DFT results

crystal, symmetry, theory, result
Ag3Br2Cl2, P-1, r2SCAN+rVV10, field gradient Vzz (Br) 25.0 ×10²¹ V/m²; field gradient's asymmetry (Br) 0.60; quadrupole coupling size (Br) 187 MHz; highest NQR line (Br) 98.8 MHz; field gradient Vzz (Cl) 10.8 ×10²¹ V/m²; field gradient's asymmetry (Cl) 0.11
Sr5Ca2Zn2, Cmce, r2SCAN, field gradient Vzz (Ca) 0.43 ×10²¹ V/m²; field gradient's asymmetry (Ca) 0.93; quadrupole coupling size (Ca) 0.426 MHz; highest NQR line (Ca) 0.083 MHz; field gradient Vzz (Zn) -1.19 ×10²¹ V/m²; field gradient's asymmetry (Zn) 0.46
DyPd2Si2, I4/mmm, r2SCAN, field gradient Vzz (Pd) 1.12 ×10²¹ V/m²; field gradient's asymmetry (Pd) 0.00; quadrupole coupling size (Pd) 17.9 MHz; highest NQR line (Pd) 5.38 MHz; field gradient Vzz (Si) 0.62 ×10²¹ V/m²; field gradient's asymmetry (Si) 0.00
Ca2CdP2, Cmc2_1, r2SCAN, field gradient Vzz (Cd) 5.93 ×10²¹ V/m²; field gradient's asymmetry (Cd) 0.59
LaMgNiFeO6, Pc, r2SCAN+U, field gradient Vzz (Fe) -0.75 ×10²¹ V/m²; field gradient's asymmetry (Fe) 0.47
K3Sc3UTe8, R-3m, r2SCAN+rVV10, field gradient Vzz (K) -1.07 ×10²¹ V/m²; field gradient's asymmetry (K) 0.49; quadrupole coupling size (K) 1.56 MHz; highest NQR line (K) 0.808 MHz; field gradient Vzz (Sc) -0.47 ×10²¹ V/m²; field gradient's asymmetry (Sc) 0.03
Ra3TiS5, I4/mcm, r2SCAN+rVV10, field gradient Vzz (Ti) -1.17 ×10²¹ V/m²; field gradient's asymmetry (Ti) 0.00; quadrupole coupling size (Ti) 7.00 MHz; highest NQR line (Ti) 1.50 MHz
Hf3Ru4Sn, Pmmm, r2SCAN, field gradient Vzz (Sn) 9.24 ×10²¹ V/m²; field gradient's asymmetry (Sn) 0.39
HfNb3Sn2C2, P3m1, r2SCAN, field gradient Vzz (Hf) 10.5 ×10²¹ V/m²; field gradient's asymmetry (Hf) 0.00; quadrupole coupling size (Hf) 857 MHz; highest NQR line (Hf) 184 MHz
Ti6Ga2As, P-62m, r2SCAN, field gradient Vzz (Ga) 8.53 ×10²¹ V/m²; field gradient's asymmetry (Ga) 0.00; quadrupole coupling size (Ga) 35.3 MHz; highest NQR line (Ga) 17.6 MHz; field gradient Vzz (As) -4.74 ×10²¹ V/m²; field gradient's asymmetry (As) 0.00
CaLa3Ag2, Pmc2_1, r2SCAN, field gradient Vzz (Ca) -0.39 ×10²¹ V/m²; field gradient's asymmetry (Ca) 0.90; quadrupole coupling size (Ca) 0.387 MHz; highest NQR line (Ca) 0.076 MHz
FeNi5Al4, P4/mmm, r2SCAN, field gradient Vzz (Fe) -1.04 ×10²¹ V/m²; field gradient's asymmetry (Fe) 0.00
La2CuCdAs2O2, P-4m2, r2SCAN, field gradient Vzz (La) 8.73 ×10²¹ V/m²; field gradient's asymmetry (La) 0.07; quadrupole coupling size (La) 43.5 MHz; highest NQR line (La) 9.32 MHz; field gradient Vzz (Cu) 1.22 ×10²¹ V/m²; field gradient's asymmetry (Cu) 0.00
Ag6VF12, R-3, r2SCAN, field gradient Vzz (Ag) 3.95 ×10²¹ V/m²; field gradient's asymmetry (Ag) 0.75; field gradient Vzz (V) 2.91 ×10²¹ V/m²; field gradient's asymmetry (V) 0.00; quadrupole coupling size (V) 3.66 MHz; highest NQR line (V) 0.785 MHz
Pd4Au3Al2, C2/m, r2SCAN, field gradient Vzz (Al) 2.34 ×10²¹ V/m²; field gradient's asymmetry (Al) 0.24; quadrupole coupling size (Al) 8.30 MHz; highest NQR line (Al) 2.46 MHz
Cs2Sc2UTe6, C2/m, r2SCAN+rVV10, field gradient Vzz (Cs) -9.61 ×10²¹ V/m²; field gradient's asymmetry (Cs) 0.11; quadrupole coupling size (Cs) 0.797 MHz; highest NQR line (Cs) 0.171 MHz; field gradient Vzz (Sc) -0.34 ×10²¹ V/m²; field gradient's asymmetry (Sc) 0.19